Calculated properties

Compound & Symmetry & Case & Method & Result \\
\hline
ZnBeTe$_2$(1 0 2) surface & #122 & slab: large & the study of adsorption in HSE06 (starting from r2SCAN's structures) & adsorption energy of H by HSE06 1.69 eV \\
CoNiSi$_4$(1 0 1) surface & #123 & NM calculation & DFT (r2SCAN) & work function 5.0 eV \\
Cu$_4$CdZnGe$_2$S$_8$ & #111 & - & HSE06 with spin-orbit coupling where it matters, at 300 K & density-of-states mass of the holes in HSE06 1.30 mₑ \\
Ti$_3$Tc$_2$Zn & #123 & - & r2SCAN+rVV10 & elongation of the equilibrium shape 1; flatness of the equilibrium shape 1.252; mean surface energy of the equilibrium shape 2.59 J/m²; formation energy of a 5 nm particle -0.184 eV per atom; sphericity of the equilibrium shape 0.95 \\